Within r2SCAN+rVV10, C8H7NdO9 (space group #2) is found to have an average Bader volume per Nd atom of 15.7 Å^3, an average Bader volume per H atom of 4.0 Å^3, an average Bader volume per C atom of 6.2 Å^3 and an average Bader volume per O atom of 15.3 Å^3.
Within DFT-r2SCAN, Y6P2TeS3 (space group #12) is found to have an Y 4d projected DOS at the Fermi level (states/eV per Y atom) of 0.53, a P 3p projected DOS at the Fermi level (states/eV per P atom) of 0.057, a Te 5s projected DOS at the Fermi level (states/eV per Te atom) of 0.004, a Te 5p projected DOS at the Fermi level (states/eV per Te atom) of 0.069 and a S 3p projected DOS at the Fermi level (states/eV per S atom) of 0.054.
CsRbGd2O4 (space group #187) was studied in DFT-r2SCAN, where its electron DOS effective mass equals 1.6 m₀, its N_c at 300 K equals 5e+19 cm⁻³, its energy separation to the next conduction band of the same spin equals 0.04 eV, its hole effective mass equals 6.9 m₀, its DOS effective mass m*_DOS (holes) equals 12 m₀ and its effective density of states in the valence band at 300 K equals 1.1e+21 cm⁻³.
Within DFT-r2SCAN, Ba2Pt4Ga3Si (space group P-4m2) is found to have a ρλ along the worst axis of 56.5 ×10⁻¹⁶ Ω m².
K3Nb3O6(BO3)2 (space group P-62m) was studied in DFT-r2SCAN, where its magnitude of e²qQ/h at the Nb site equals 40.4 MHz, its highest pure quadrupole resonance frequency of niobium equals 6.72 MHz, its zz component of the B electric-field-gradient tensor in its principal axis system equals 2.41 ×10²¹ V/m², its asymmetry parameter of the electric field gradient at B equals 0.00, its magnitude of e²qQ/h at the B site equals 2.36 MHz and its highest pure quadrupole resonance frequency of boron equals 1.18 MHz.
NiCoVS4 (space group #74) was studied in DFT-r2SCAN, where its net magnetic moment μ equals 0.2 μ_B/atom.
Within DFT-HSE06, RbTlPbF4 (space group #107) is found to have a calculated direct band gap of 4.46 eV, a calculated E_g^SOC of 4.20 eV and a calculated lowest direct energy gap with spin–orbit effects of 4.24 eV.
Hf2ZrTaN (space group #123) was studied in DFT-r2SCAN (remark: metallic, and in good metals electrons carry most of the heat), where its Pugh ratio (K/G) equals 1.75, its longitudinal wave speed c_L equals 5.01 km/s, its transverse elastic wave velocity v_t equals 2.85 km/s, its Debye-averaged speed of sound equals 3.17 km/s, its Debye temperature T_D equals 362 K and its glass limit of κ_lat equals 0.88 W m⁻¹ K⁻¹.
Within DFT-r2SCAN, Ti2NbFe3 (space group #123) is found to have a ρλ along the worst axis of 9.49 ×10⁻¹⁶ Ω m² and a transport spin polarization of 31 %.
Within r2SCAN+rVV10, C2H6MnO6P2 (space group #2) is found to have a m_h* at 7° from [1−10] of 2.8 m₀, a m_h* at 10° from [101] of 7.7 m₀ and a m_h* at 20° from [11−1] of 26 m₀.
Within DFT-r2SCAN, Ti3Rh2IrGa3 (space group #189) is found to have a plasma frequency of 1.68 eV, a √⟨v_F²⟩ of 2.52 ×10⁵ m/s, a resistivity–mean free path product (ρλ) of 50.8 ×10⁻¹⁶ Ω m², a minimum unscreened plasma frequency of 1.60 eV, a max. plasma freq. of 1.72 eV and a resistivity × MFP along the best axis of 49.8 ×10⁻¹⁶ Ω m².
YTaB4 (space group #191) was studied in DFT-r2SCAN, where its V/N equals 10 Å³/atom.